Calculated properties

NaScZn4As4 in P-1, neutral Zn vacancy (7-fold site), 30-atom cell, from the pure elements
functional: DFT-LDA
remark: doubtful: it includes the strain energy of another functional's geometry
formation energy: 1.41 eV

W2IrPt in Pmm2, neutral Pt vacancy, 32-atom cell, from the pure elements
functional: DFT (PBE)
formation energy: 3.50 eV

PbMgSeTe in R3m, #160, neutral vacancy on the selenium sublattice, 28-atom cell, from the pure elements
functional: DFT-LDA
remark: doubtful: it includes the strain energy of another functional's geometry
formation energy: 2.70 eV

Ni3PdSi4 in Pm, #6, neutral antisite silicon on the nickel sublattice (site 3 of 3), 32-atom cell, from the pure elements
functional: DFT-LDA
remark: doubtful: it includes the strain energy of another functional's geometry
formation energy: 2.53 eV

ZrSiO in P4/nmm, #129, neutral vacancy on the silicon sublattice, 24-atom cell, from the pure elements
functional: r2SCAN meta-GGA
formation energy: 1.09 eV

Hf2Ti2NbN5 in R3m, neutral N vacancy (site 1 of 5), 40-atom cell, from the pure elements
functional: PET-OMAD-S (machine-learned potential)
formation energy: 3.06 eV

AlIn2As3 in I-4m2, #119, neutral vacancy on the aluminum sublattice, 30-atom cell, from the pure elements
functional: r2SCAN meta-GGA
formation energy: 4.40 eV

SnAl3 in I4/mmm, #139, neutral vacancy on the aluminum sublattice (site 1 of 2), 32-atom cell, Al-rich
functional: DFT (PBE)
remark: doubtful: it includes the strain energy of another functional's geometry
formation energy: -0.39 eV

ordered W0.5Mo0.5Se2 in P-3m1, #164, neutral antisite selenium on the tungsten sublattice, 36-atom cell, from the pure elements
functional: PBE+D3(BJ)
formation energy: 4.65 eV

InGaN2 in R3m, neutral In-on-Ga antisite, 28-atom cell, from the pure elements
functional: PET-OMat-S (machine-learned potential)
formation energy: 0.86 eV

ordered Sn0.5Ge0.5S2 in P3m1, #156, neutral germanium interstitial, 24-atom cell, from the pure elements
functional: SevenNet-0 (machine-learned potential)
remark: doubtful: it includes the strain energy of another functional's geometry
formation energy: 0.37 eV

potassium hexahydridoplatinate (K2PtH6) in Fm-3m, #225, neutral vacancy on the potassium sublattice, 36-atom cell, from the pure elements
functional: AM05
formation energy: 4.72 eV

VTi3Si4 in Pmmm, neutral V-on-Si antisite (site 1 of 2), 32-atom cell, from the pure elements
functional: DFT-LDA
remark: doubtful: it includes the strain energy of another functional's geometry
formation energy: 0.51 eV

Al3Cu in P4/mmm, #123, neutral vacancy on the aluminum sublattice (next to 8 Al and 4 Cu), 32-atom cell, Cu-rich
functional: DFT (PBE)
formation energy: 0.91 eV

Al2Ga5InN8 in I-4m2, #119, neutral antisite aluminum on the gallium sublattice (site 1 of 2), 32-atom cell, from the pure elements
functional: DFT-LDA
remark: doubtful: it includes the strain energy of another functional's geometry
formation energy: -1.84 eV

Hf3NbS8 in P2/m, neutral Nb-on-Hf antisite (site 1 of 3), 24-atom cell, from the pure elements
functional: r²SCAN+rVV10
remark: doubtful: it includes the strain energy of another functional's geometry
formation energy: 2.13 eV

ordered Ga0.5Al1.5O3 in R3, #146, neutral vacancy on the gallium sublattice, 40-atom cell, from the pure elements
functional: PBE+D4
remark: doubtful: it includes the strain energy of another functional's geometry
formation energy: 9.01 eV

rutile nickel fluoride in P42/mnm, #136, neutral hydrogen interstitial, 24-atom cell, F-rich
functional: vdW-DF-cx
remark: doubtful: it includes the strain energy of another functional's geometry
formation energy: 1.11 eV

Ga2AlN3 in P63mc, neutral N vacancy (next to 3 Al and 1 Ga), 36-atom cell, from the pure elements
functional: DFT (PBE)
formation energy: 5.24 eV

tungsten digermanide (WGe2) in I4/mmm, #139, neutral hydrogen interstitial, 27-atom cell, Ge-rich
functional: DFT (PBEsol)
formation energy: 1.01 eV

CuSrP in P63/mmc, #194, neutral vacancy on the phosphorus sublattice, 24-atom cell, from the pure elements
functional: DFT (PBE)
remark: doubtful: it includes the strain energy of another functional's geometry
formation energy: 3.52 eV

gallium(II) sulfide (GaS), neutral vacancy on the sulfur sublattice in a sheet, 36-atom cell, Ga-rich
functional: PBE+D3(BJ)
remark: doubtful: it includes the strain energy of another functional's geometry
formation energy: 1.74 eV

NbRuSr2O6 in I4/m, #87, neutral vacancy on the strontium sublattice, 30-atom cell, from the pure elements
functional: SevenNet-0 (machine-learned potential)
formation energy: 4.45 eV

SnSi3O8 in Cmmm, neutral Si vacancy (site 1 of 2), 24-atom cell, from the pure elements
functional: DFT-LDA
formation energy: 13.67 eV

YCo3B2 in P6/mmm, neutral Y vacancy, 36-atom cell, from the pure elements
functional: MACE-MPA-0 (machine-learned potential)
formation energy: 3.06 eV

Zr2TiHfO8 in I-42m, #121, neutral vacancy on the zirconium sublattice, 24-atom cell, from the pure elements
functional: r2SCAN meta-GGA
formation energy: 17.58 eV

Ga4As3Sb in R3m, neutral As vacancy (site 1 of 3), 32-atom cell, from the pure elements
functional: DFT (PBE)
formation energy: 2.33 eV

GaIn2B3N3P3 in P31m, #157, neutral phosphorus interstitial, 36-atom cell, from the pure elements
functional: optB88-vdW
remark: doubtful: it includes the strain energy of another functional's geometry
formation energy: 4.37 eV

ordered ZrS1.5Se0.5 in P3m1, #156, neutral vacancy on the sulfur sublattice (site 2 of 3), 24-atom cell, from the pure elements
functional: PBE+D3(BJ)
formation energy: 3.97 eV

zinc tin arsenide (ZnSnAs2) in P3m1, #156, neutral vacancy on the zinc sublattice, 36-atom cell, from the pure elements
functional: DFT (PBE)
formation energy: 1.85 eV

HfSeTe in P3m1, #156, neutral antisite selenium on the tellurium sublattice, 27-atom cell, from the pure elements
functional: PBE+D3(BJ)
formation energy: -0.74 eV

zinc-blende indium phosphide in F-43m, #216, neutral oxygen interstitial, 32-atom cell, In-rich
functional: DFT (PBEsol)
formation energy: -1.28 eV